First-principles data

beta-Si3N4 [P63/m], C on N's site, charge 0, spin 1/2, on the N site with 3 Si at a mean 1.73 Å, about C3h symmetry, nucleus: N with 3 Si at 1.74 Å, 2.84 Å from the atom with the most spin, mean of 2 alike by HSE06 => nitrogen-14 hyperfine interaction tensor eigenvalue closest to zero 3.77 MHz, ¹⁴N HFC principal value Aii (second largest in magnitude) 3.77 MHz, principal ¹⁴N hyperfine coupling constant of largest magnitude 14.3 MHz, core-polarization correction to the ¹⁴N Fermi-contact hyperfine coupling -3.31 MHz